First-principles data

GdTiO3 (Pnma) was studied in r²SCAN+U, where its mean Gd on-site force constant equals 197 N/m, its mean Ti on-site force constant equals 293 N/m and its mean O on-site force constant equals 166 N/m.
Rh₂UO₆ (P4₂/mnm) was studied in r²SCAN, where its mean Rh on-site force constant equals 454 N/m, its mean U on-site force constant equals 530 N/m and its mean O on-site force constant equals 220 N/m.
Hf3Ni2Si3 (Cmcm) was studied in r²SCAN, where its mean Hf on-site force constant equals 189 N/m, its mean Ni on-site force constant equals 149 N/m and its mean Si on-site force constant equals 203 N/m.
Within r²SCAN, K₂Sm₂IrO₇ (R-3c) is found to have a mean K on-site force constant of 58 N/m, a mean Sm on-site force constant of 200 N/m, a mean Ir on-site force constant of 735 N/m and a mean O on-site force constant of 181 N/m.
Cu3Au-type MnPt₃ was studied in r²SCAN, where its mean Mn on-site force constant equals 124 N/m and its mean Pt on-site force constant equals 190 N/m.
high-pressure orthorhombic FeP₄ was studied in r²SCAN, where its mean Fe on-site force constant equals 322 N/m and its mean P on-site force constant equals 239 N/m.
Within r²SCAN, Gd2W2O9 (P-1) is found to have a mean Gd on-site force constant of 173 N/m, a mean W on-site force constant of 817 N/m and a mean O on-site force constant of 249 N/m.
Within r²SCAN, pyrochlore Y₂Ti₂O₇ (Fd-3m) is found to have a mean Y on-site force constant of 195 N/m, a mean Ti on-site force constant of 286 N/m and a mean O on-site force constant of 195 N/m.